Computed values

According to r2SCAN, F_O in amorphous In-Zn oxide (In:Zn = 5:1) (remark: a learned potential made the glass; not checked against measurements; the sites that gave a value needn't be typical; some of the neutral vacancies are shallow in r2SCAN, and may ionise in a larger cell) has a standard deviation over sites of the Fermi level, counted upwards from the conduction band minimum, at which the ion takes two electrons and parts into a neutral O vacancy and a distant ion (charge +1) of 0.41 eV.
According to r²SCAN+rVV10, a Hf atom (bonded to 3 N and 5 C) of intact adsorbed HfCp(NMe2)3 on bare InP(110) (coverage 0.68 per nm²) has a shortest Hf–N bond length of 2.02 Å, a d_max(Hf–N) of 2.22 Å, a shortest Hf–C bond length of 2.49 Å, a d_max(Hf–C) of 2.54 Å and a z coordinate relative to the highest non-hydrogen atom of the slab without adsorbate of 3.4 Å.
According to r²SCAN+rVV10//rev-vdW-DF2, bond cleavage in Mo(NH3)I3* yielding Mo(NH2)I3* and H* on the Mo/N-terminated (001) facet of β-phase Mo2N (remark: this method puts whole depositions too far uphill; may include the slab's own magnetism; close to its periodic image, so may depend on the cell's size; the program warned about an electronic state) has a reaction energy E_rxn, non-interacting separate adsorbates of -1.21 eV.
According to RPBE//rev-vdW-DF2, the splitting of surface-bound SiCl4 into adsorbed SiCl3 and one chlorine adatom on the silicon-terminated (110) face of Mo3Si precovered with 7.4 bromine atoms per square nanometer (lateral cell area: 1.35 nm²) (remark: the saddle has no imaginary mode on a rigid slab; the layer rearranges into a higher form than its reference, and a lower one may exist; a lower path may have been missed) has an ETS relative to the gas-phase reactant of 3.95 eV.
According to RPBE//r²SCAN+rVV10, the reaction H(surface) + HI(g) → I(surface) + H2(g) on I-substituted H/4H-SiC(0001) (one H atop each outermost Si, 3.1 H per nm² replaced) (A = 0.98 nm² per surface cell) (remark: r2SCAN+rVV10 missed its lab check on metals; on the hexagonally stacked one of this polytype's two terraces) has an average reaction energy from zero to this coverage of -0.38 eV and a ΔEr averaged over the coverage interval starting at 1.0 nm⁻² and ending at this coverage of -0.37 eV.
According to HSE06 on r²SCAN geometries, Sb-doped CdTe (F-43m, 4.5×10²⁰ cm⁻³, 3.12% of Te sites substituted) (periodically repeated neutral impurity, at the pure host's r2SCAN+rVV10 lattice constants, SOC not included) (remark: not checked against measurements) has a spectral weight retained by the unfolded band at EF of 65 %, a projection of the band onto Sb atoms at the Fermi surface of 19 % and a host band weight on the substitution site before doping (at the Fermi surface) of 2.7 %.
According to rev-vdW-DF2, a parallel bilayer of GaSe in AbbA AbbA stacking (under a vertical pressure of 8 GPa, sites lettered from the bottom, anions in capitals) (remark: not checked against measurements; sensitive to the choice of valence shells) has a relative enthalpy (energy) w.r.t. the AbbA BccB stacking configuration of 470.51 meV per unit cell and a spacing of the atomic planes bounding the van der Waals gap of 3.209 Å.
According to r²SCAN + T-matrix and Boltzmann transport, Si_i in α-gallium sesquioxide in R-3c (defect charge +4, conc. 1E20 cm-3, w/o free-carrier scattering, directional avg.) (remark: this method missed its lab check on dopants that give free carriers; the defect's scattering is probably a little low) has a thermal conductivity (lattice part, 200 K) of 17.3 W m⁻¹ K⁻¹, a thermal conductivity (lattice part, 400 K) of 9.19 W m⁻¹ K⁻¹ and a thermal conductivity (lattice part, 600 K) of 6.45 W m⁻¹ K⁻¹.
According to LAK on r²SCAN geometries, an O atom (bonded to 2 Ga and 1 Zn; 2.47 Å from the defect) at an O vacancy with two H 3.4 and 5.8 Å away (charge +2; as one H on metal and a hydroxyl; the missing O was bonded to 2 Ga and 1 Zn; the metals nearest to the vacant site are Ga at 1.7 Å, Ga at 2.0 Å, Zn at 2.2 Å, Ga at 3.3 Å and Zn at 3.4 Å) in Ga-Zn-O in the amorphous phase (Ga:Zn at. ratio 2:1) (remark: such values missed their lab check; a learned potential made the glass; includes a lasting rearrangement of the glass) has an electric quadrupole coupling constant C_Q of the O-17 nucleus of 3.49 MHz.
At the optB88-vdW on rev-vdW-DF2 geometries level, an ordered monolayer of C6H6O (R-OH → RO* + H*, R = phenyl, H* on a surface anion) on bare rutile GeO2(110) (2.8 molecules per nm², 1 per cell) (remark: not checked against measurements; sensitive to the slab's thickness) shows an energy of reaction per attached molecule starting from the unfunctionalised substrate and the gas (negative if downhill) of -1.92 eV.
At the PBE0-D3(BJ) on r²SCAN+rVV10 geometries level, one Ar atom in vitreous TiSi2O6 (lowest-energy site in one cell, centered 3.26 Å from the nearest atom of the pristine glass, shortest contact Ar–O 3.33 Å) (remark: not checked against measurements; a learned potential made the glass; bonds of the glass change) shows a solution energy E_sol (gas-phase reference, negative = bound) of -0.13 eV.
At the r²SCAN+rVV10 level, one Br atom on suspended graphene containing a double vacancy with its 4 rim C atoms replaced by N (remark: the atom probably desorbs more easily than it passes) shows a ΔZPE of the barrier for passing through the sheet, from the landing site of 0.02 eV.
At the r2SCAN level, a Ga atom (bonded to 4 O; 3.43 Å from the defect) at interstitial H (charge +1; as a hydroxyl; nearest metals Zn at 2.3 Å, Zn at 2.5 Å, Zn at 2.8 Å, Ga at 3.1 Å and Zn at 3.1 Å) in amorphous mixed oxide of indium, gallium and zinc in the atomic proportions 3:1:2 (remark: such values missed their lab check; a learned potential made the glass) shows a quadrupole interaction constant C_Q of the ⁷¹Ga nucleus of 13.2 MHz and an EFG asymmetry parameter η of 0.51.
At the r²SCAN+rVV10 level, the etch step *TaF3 + *F → TaF4(g) (the Ta is an adatom, and takes F from the terrace) on Ta(110) at a terrace loading of 7.3 F/nm² (A = 1.23 nm² per surface cell) (remark: the open-shell product is less sure) shows a ΔZPE for the step to the separated products of -0.01 eV.
According to r²SCAN+rVV10//rev-vdW-DF2, NH2 adsorbed on Ir(211) precovered with 1.6 hfac per nm² (1.82 nm² cell, hfac: hexafluoroacetylacetonate) (remark: the same calculation in rev-vdW-DF2 missed its lab check on clean surfaces) has an energy of formation from NH3(g) and H2(g) of -1.48 eV.
At the r2SCAN level, substitutional Ga on the Al site near the interface of Al2O3 on Al0.25Ga0.75N(0001) (4.8 Å into the amorphous Al2O3 from interface 2, the N face, (000-1), of Al0.25Ga0.75N against Al2O3, at a site bonded to 5 O, Fermi level at the VBM of Al0.25Ga0.75N, against α-Ga and fcc Al) (remark: one site in one model; not checked against measurements) shows a formation energy, charge state 0 of 3.21 eV.
At the r²SCAN ΔSCF on r²SCAN+rVV10 geometries level, an O atom (in C4H10GaO3; bonded to C and O) of the adsorbed product of the step O-GaEt2* + O3 → O-GaEt(CH2CH2-OOOH)* (earlier: GaEt3 binds at O-H and loses Et as C2H6) on silanol-terminated SiO2 (α-cristobalite, (101) face) with 4.9 single ≡Si–OH sites per nm² (surface concentration Γ = 0.61 nm⁻²) (remark: its lab check passed, but had no case like this; the product may have lower forms; less sure, as electrons probably drifted into a level that the hole pulls down) shows an O 1s binding energy (referenced to the vacuum level of the adsorbate-free surface, calibrated to one measured line) of 538.78 eV, an O 1s core-level shift with respect to the substrate line of 0.81 eV and a final-state contribution to the O 1s core-level shift relative to the substrate peak of -0.51 eV.
At the HSE06 level, a nearest-neighbor S_Si–C_Si pair in diamond cubic elemental silicon (total magnetization (μB): 1 for q = +1, 0 for q = 0) (remark: such barriers missed their lab check, and real ones can be far lower) shows a classical electron-capture energy barrier from the crossing of the configuration-coordinate curves, initial charge +1 of 1.17 eV, a Marcus electron-capture barrier, q = +1 of 0.83 eV and an activation barrier for capture of a hole at charge 0, Marcus model of 0.21 eV.
According to r2SCAN, Os diffusion by exchange with a vacancy in iridium(IV) oxide in P42/mnm (replacing iridium, with an iridium-site vacancy as its partner) (remark: not checked against measurements; activation energies built on it missed their lab check) has a barrier to long-range 3D migration of 5.20 eV and an E_saddle,max (solute hops) − E_min (solute–vacancy pair) of 5.20 eV.
At the LAK on r²SCAN geometries level, an In atom (bonded to 6 O; 3.70 Å from the defect) at interstitial H (charge -1; as H on metal; nearest metals In at 1.8 Å, In at 2.7 Å, Zn at 2.8 Å, Zn at 2.9 Å and Zn at 3.5 Å) in amorphous mixed oxide of indium, gallium and zinc in the atomic proportions 2:1:1 (remark: such values missed their lab check, which had only other elements; a learned potential made the glass; usually not the lowest form at this charge) shows a nuclear quadrupole interaction constant C_Q(¹¹⁵In) of -47 MHz.
According to ωB97M-V//ωB97X-D3(BJ), the In(CH2)(CH3)2 + NH3 abstraction channel of the gas-phase In(CH3)3 + NH2 reaction (remark: this method missed its lab check on activation energies) has a H(TS) − H(separated reactants) at 298 K on the doublet (S = 1/2) surface of 17.6 kJ mol⁻¹.
According to r²SCAN on HSE06 geometries, F on O's site next to Y on Hf's site in HfSiO4 in I41/amd (charge +1, spin 1/2, about Cs symmetry, nucleus: O with 1 Si at 1.61 Å, 1 Y at 2.20 Å and 1 Hf at 2.23 Å, 2.98 Å from the atom with the most spin, mean of 2 alike) has a Voronoi spin population of the atom of 0.037 electrons.
According to optB88-vdW//rev-vdW-DF2, SiH3Cl(ad) → SiH3(ad) + Cl(ad) on RuSi(110) (CsCl prototype, Ru/Si-terminated) with CO precoverage 6.2 nm⁻² (lateral cell area: 0.97 nm²) (remark: not checked against measurements; it may split as it lands; the surface itself rearranges) has a reaction energy E_rxn, non-interacting separate adsorbates of -0.12 eV.
According to ωB97M-V//ωB97X-D3(BJ), the gas-phase proton-transfer reaction SiCl4 + CH3C(O)OH → SiCl3OC(CH3)(O) + HCl has a transmission coefficient κ (Eckart tunneling, highest TS, 100 °C) of 1, a transmission coefficient κ (Eckart tunneling, highest TS, 200 °C) of 1, a transmission coefficient κ (Eckart tunneling, highest TS, 300 °C) of 1 and a transmission coefficient κ (Eckart tunneling, highest TS, 400 °C) of 1.
According to BEEF-vdW on rev-vdW-DF2 geometries, an ordered monolayer of the thiol C8H18S (R-SH → RS* + ½ H2, R = octyl) on clean Pd(111) single-crystal surface (remark: this kind of calculation missed its lab check; r2SCAN+rVV10's magnetism here may be an artefact) has a SAM packing density with the lowest energy per adsorbate (3.81 vs 4.36 vs 5.09) of 3.81 molecules/nm².
According to TASK on r²SCAN geometries, Be-doped BP (F-43m, 6.7×10²⁰ cm⁻³, 1.56% of B sites substituted) (periodic neutral impurities, r2SCAN lattice of the undoped host, spin-orbit coupling neglected) (remark: not checked against measurements) has a hole–dopant coupling strength (RMS matrix element × cell volume, Δk = 0.60 Å⁻¹, 0.33 eV from the VBM) of 29 eV Å³.
At the RPBE on r²SCAN+rVV10 geometries level, the Pt(001)/P4mm-BaTiO3(001)/Pt(001) junction in short circuit (17 cation planes thick, ending in BaO, fcc Pt strained to fit the film, abrupt single-domain model, with Ca in place of all the outermost cations at its top interface, polarized away from the top interface, reached by spontaneous reversal from the opposite polarity) (remark: not checked against measurements) shows an out-of-plane electric field E_film (negative if opposed to the polarization P) of 0.6 MV/cm.
According to ωB97X-D3(BJ), the transition state of the gas-phase addition Ta((CH3)3CN)(N(CH3)2)3 + BCl3 → Ta(BCl2NC(CH3)3)(N(CH3)2)3Cl (elementary reaction 2 of 2 in the spin-singlet route) has an unsigned imaginary frequency νi of 43 cm^-1, a d(Ta–Cl) of the additional bond between the reactants of 2.73 Å, a MBO of the extra Ta–Cl bond between the two reactants of 0.40 and a Hirshfeld partial charge summed over the first reactant's atoms of 0.20 e.
According to PBEsol ΔSCF on r²SCAN geometries, a nearest-neighbor Cu_i–N_O pair in alpha-aluminum(III) oxide in R-3c (charge 0, atom: N with 4 Al at 1.85 to 1.97 Å and 1 Cu at 1.92 Å, part of the defect) (remark: such values missed their lab check) has a N 1s core-level binding energy shift relative to substitutional N on the O site in charge state -1 of 1.16 eV.
According to r²SCAN-D4/SMD//B3LYP-D4, F⁻-induced Si–O bond scission in the SiO2 model cluster Si(OH)2F-OSiH3 in water (microsolvated by 6 extra waters, 1 mol/L etchant, associative route) (remark: this method missed its lab check; the change with temperature is unreliable) has a log10 k (Eyring, per bond, k in s⁻¹, 80 °C, 1 M etchant) of 4.7.
At the PBEsol ΔSCF on r²SCAN+rVV10 geometries level, a Cl atom (bonded to P) of intact adsorbed PCl3 on bare Ru(0001) (coverage 0.99 per nm²) (remark: not checked against measurements; at best metastable, as a reacted form is lower) shows a BE(Cl 2p3/2) + Φ(adsorbate-free surface) − BE(Cl 2p3/2, Cl bonded to P in PCl3 gas) of -2.17 eV.
At the r²SCAN+rVV10 level, diamond(111), with one H on each top C atom, after adsorbing 4.6 H per nm² (0.88 nm² cell) (remark: a rebuilt layer, which a real surface needn't reach; this method missed its lab check on level shifts) shows a valence band maximum of the slab's upper half relative to vacuum of -3.86 eV and a CBM of the slab's upper half vs. vacuum of -0.85 eV.